Calculated properties

amorphous Ga2O3, O vacancy (charge +1; the missing O was bonded to 3 Ga; nearest metals Ga at 1.7 Å, Ga at 1.7 Å, Ga at 2.5 Å, Ga at 3.1 Å and Ga at 3.1 Å) by HSE06 on r2SCAN geometries (remark: not checked against measurements; a learned potential made the glass; this form is never the stable one in HSE06) → standard deviation of the full EPR spectrum due to In, Ga and H hyperfine splittings 92.3 mT, rms width of the whole ESR spectrum from In, Ga and H hyperfine coupling with the dominant nucleus omitted 33.1 mT, spin PR (fraction of the ~180-atom supercell) 0.034
beta-SiC, interstitial F, [defect] = 1×10²⁰ cm⁻³, q = +1, ignoring scattering from mobile carriers by HSE06 (partly with r2SCAN force constants) + T-matrix and Boltzmann transport (remark: the same calculation in r2SCAN missed its lab check on dopants that give free carriers; the defect's scattering is probably a little low; may not be converged in the phonon mesh; from a small supercell, whose images affect the defect strongly; rough, as an atom is too loosely held to be harmonic) → lattice thermal conductivity κ_L at 200 K 470 W/(m·K), lattice thermal conductivity κ_L at 400 K 238 W/(m·K), lattice thermal conductivity κ_L at 600 K 162 W/(m·K)
isolated neutral Cs–Cs atom pair, head-on impact, CM-frame energies, lowest electronic state obtained by scalar-relativistic PBE0 (remark: not checked against measurements) → distance of closest approach r_0 at E = 1000 eV 0.756 Å, distance of closest approach r_0 at E = 3000 eV 0.540 Å
clean surface of InGaZnO4 in the amorphous phase, surface Zn atom (bonded to 3 O, and to N of the adsorbate; 1.6 Å below the adsorbate-free surface's top heavy atom) beside intact adsorbed In(NMe2)3, adsorbed at a surface density of 0.86 × 10¹⁴ per cm² by r2SCAN on r2SCAN+rVV10 geometries (remark: one small patch, and a learned potential made the glass) → ground-state Bader charge of Zn 1.24 e, QTAIM charge of Zn in the presence of the core hole, including the hole's charge 1.81 e
gaseous Ir(iPr-amd)(CO), name: carbonyl(N,N'-diisopropylacetamidinato)iridium by ωB97M-V//ωB97X-D3(BJ) → iridium 5d content of the orbital vacated by vertical electron removal 59 %, nitrogen 2p content of the orbital vacated by vertical electron removal 34 %, carbon 2p content of the orbital vacated by vertical electron removal 4 %, rms radius of the hole orbital for vertical ionization 1.7 Å
TiO2 in the amorphous state, one H2O molecule, most stable site in a single supercell, center 2.39 Å from the nearest unperturbed host atom, shortest guest–host distance d(H–O) = 1.56 Å, static by r2SCAN+rVV10 (remark: a learned potential made the glass; for the intact gas, which may also react with the glass) → highest harmonic frequency from the guest-only partial Hessian 3610 1/cm, ω_harm of the guest (2nd highest mode, fixed host) 3020 1/cm, ω_harm of the guest (3rd highest mode, fixed host) 1610 1/cm, 4th highest harmonic normal-mode frequency of the gas species with the glass network fixed 880 1/cm, 5th highest harmonic normal-mode frequency of the gas species with the glass network fixed 720 1/cm, 6th highest harmonic normal-mode frequency of the gas species with the glass network fixed 600 1/cm
amorphous In-Ga-Zn-O (In:Ga:Zn = 2:1:1), In atom (with a share of the trapped electrons; neighbours O at 2.14, 2.20, 2.26, 2.26 and 2.40 Å; nearest metal Zn at 2.85 Å; 2.25 Å from the defect) at an O vacancy (charge 0; the missing O was bonded to 2 In, 1 Ga and 1 Zn; nearest metals Zn at 1.4 Å, In at 2.3 Å, In at 2.4 Å, Ga at 2.4 Å and Zn at 3.5 Å) by LAK on r2SCAN geometries (remark: such values missed their lab check, which had only other elements; a learned potential made the glass; it may ionize in a larger cell) → quadrupole coupling constant C_Q of ¹¹⁵In -244 MHz, EFG asymmetry parameter η 0.59
gas-phase reaction GeMe3(acac) → GeMe3 + acac, acac: acetylacetonato by ωB97M-V//PBE0-D3(BJ) (remark: not checked against measurements) → bond strength as the dissociation enthalpy at T = 298 K 326.1 kJ mol⁻¹, Δ_rG (298 K, 1 bar) 268 kJ mol⁻¹, Δ_rG (500 K, 1 bar) 227 kJ mol⁻¹, Δ_rG (700 K, 1 bar) 186 kJ mol⁻¹
2H-MoTe2 (P63/mmc) with P on 2.08% of the Te sites (5.4×10²⁰ cm⁻³), bulk layered crystal, periodic array of neutral dopants, at the undoped r2SCAN+rVV10 lattice, no spin-orbit coupling by TASK on r2SCAN+rVV10 geometries (remark: not checked against measurements; its carriers are neither clearly free nor bound) → energy of the conduction valley at K relative to the band edge (undoped host) 0.027 eV, change on doping in the energy of the conduction valley at K relative to the band edge -0.044 eV, depth of the valence valley at K below the valence band edge (undoped host) 0.038 eV
gaseous In(NH2)3, name: triamidoindium by ωB97X-D3(BJ) → Hirshfeld charge on In 0.70 e, Hirshfeld charge on each NH2 ligand -0.23 e
F⁻ formation from gaseous WF4(NH2) by electron-induced ion-pair dissociation, leaving WF3(NH2)⁺ by PBE0-D3(BJ)//ωB97X-D3(BJ) (remark: not checked against measurements) → thermochemical threshold at 0 K 9.69 eV
gaseous ReF4 by PBE0-D3(BJ) → broken-symmetry (BS) doublet energy referenced to the quartet 34.2 kJ mol⁻¹
otherwise H-saturated Si(110), reaction AlCl3(g) → AlCl2* + Cl* (dissociative adsorption) at two bonded surface atoms (bare Si and bare Si), 1.25 nm² simulation cell by rev-vdW-DF2//r2SCAN+rVV10 (remark: r2SCAN+rVV10 missed its lab check on barriers; a higher saddle may lie on the way; the saddle covers only a later part of the step) → barrier height with respect to the start of the path 0.02 eV, transition state energy with respect to the isolated reactants -1.94 eV, reverse barrier height E_b,rev 0.02 eV
the reaction CH3CCH2* + O* → CH3CCH* + OH* on Mo(110) by optB88-vdW//rev-vdW-DF2 (remark: the same calculation in rev-vdW-DF2 missed its lab check; a lower path, on which other bonds change too, may exist) → activation energy relative to the separately adsorbed reactants 1.32 eV
Co(Me-amd)2 adsorbed on Si-terminated CoSi2(111), Me-amd: N,N'-dimethylacetamidinate by r2SCAN+rVV10//rev-vdW-DF2 (remark: the same calculation in rev-vdW-DF2 missed its lab check on binding energies; may be bound too weakly, as this method favours another spin) → harmonic free energy of adsorption at 10 Pa and 200 °C -2.26 eV, harmonic free energy of adsorption at 10 Pa and 300 °C -1.87 eV, harmonic free energy of adsorption at 10 Pa and 400 °C -1.48 eV
O⁻ formation from gaseous IrOCl2 by electron-induced ion-pair dissociation, leaving IrCl2⁺ by r2SCAN-D4//ωB97X-D3(BJ) (remark: not checked against measurements) → thermochemical threshold at 0 K 12.88 eV
AlN (#186), hexagonal wurtzite, hydrostatic pressure held at 4 GPa, stretched along [2-1-10], other stresses kept at their hydrostatic values, stress and strain zeroed after pressurization by RPBE (remark: not checked against measurements) → ideal tensile strength (ITS, first local maximum in true stress) 32.3 GPa, critical engineering strain ε_c at peak tensile stress 16.2 %
amorphous In-Zn oxide (In:Zn = 1:1), O atom (bonded to 3 In and 1 Zn; to 2 In and 1 Zn without the defect; 3.59 Å from the defect) at an O vacancy (charge 0; the missing O was bonded to 3 In and 1 Zn; nearest metals In at 2.0 Å, In at 2.4 Å, Zn at 2.6 Å, In at 2.8 Å and Zn at 3.4 Å) by HSE06 on r2SCAN geometries (remark: such values missed their lab check; a learned potential made the glass) → ¹⁷O quadrupolar coupling constant C_Q 3.53 MHz
reaction ScCl3* + Al* → ScCl2* + AlCl* on Al/Sc-terminated Al3Sc(111) precovered with 16.4 Al per nm², periodic surface cell of 1.16 square nanometres by optB88-vdW//rev-vdW-DF2 (remark: the same calculation in rev-vdW-DF2 missed its lab check on clean surfaces' barriers; the surface itself rearranges; the layer rearranges into a lower form than its reference) → E_TS(covered) − E_TS(clean), both relative to the gas phase 0.15 eV
amorphous-phase Cu80Si20, liquid-quenched by PBEsol (remark: a learned potential made the glass) → min. Si–Si NN distance 2.36 Å, smallest distance between silicon and copper atoms 2.26 Å, min. Cu–Cu NN distance 2.32 Å
B-substituted GaN in the layered hexagonal phase, kept flat, with B at 8.33% cation-site occupancy, epitaxial constraint: wurtzite-phase (0001), biaxial strain +2%, single quasirandom configuration, Ga44B4N48 by r2SCAN+rVV10 → V per cation 21.97 Å³, ratio of lattice constants c/a 1.567, average in-plane stress (positive = tensile, negative = compressive) -3.2 GPa
clean Ru(0001), C atom (in C9H15Pt; bonded to 3 H and Pt; one of 3 alike) of the adsorbed product of the step Pt(MeCp)Me3 → C9H15Pt* + H* (Pt(MeCp)Me3 dissociates at a C-H bond of the ring's methyl), adsorbed at a surface density of 0.99 × 10¹⁴ per cm² by r2SCAN on r2SCAN+rVV10 geometries (remark: the product may have lower forms; a charge-transfer final state, so the main line may lie higher) → QTAIM charge of C in the presence of the core hole, including the hole's charge -1.05 e, Bader electrons gained by the adsorbate upon core-hole creation (overestimates the charge transfer) 0.85
amorphous SiO2 with 4.1×10¹⁴ OH/cm², reaction [C2F3O2]* + MoO2Cl2 → Cl* + [C2F3O2]MoO2Cl at a full inhibitor layer of CF3COOH (bound by CF3COOH + OH* → C2O2F3* + H2O; 3.4 per nm²), less one molecule per cell,, A = 1.45 nm², P = 10 Pa by transition-state theory on rev-vdW-DF2//r2SCAN+rVV10 (remark: not checked against measurements; an unconfirmed saddle; one patch of a glass that a learned potential made; the slab has a lower form; with estimated vibrations) → log10 of the forward rate constant from the adsorbed state (s⁻¹) at 400 °C 1.0
Ruddlesden-Popper Sr4Ti3O10, (001) film at -2% biaxial strain, space group Cmce by LDA (remark: not checked against measurements) → total-energy difference (strained minus stress-free cell) 168.8 meV per formula unit, average in-plane normal stress (positive in tension) -6.5 GPa